Calculated properties

| Crystal | Case | Functional | Remark | ΔE_rem (minimum over sites found, any ligands supplied by the surface) [eV] |
|---|---|---|---|---|
| Si(111), H-capped at every top Si atom, with F in place of 7.8 H per nm² | removal of one surface atom as SiF(g), A = 1.15 nm² per surface cell | rev-vdW-DF2//r²SCAN+rVV10 | not checked against measurements; an upper bound | 5.43 |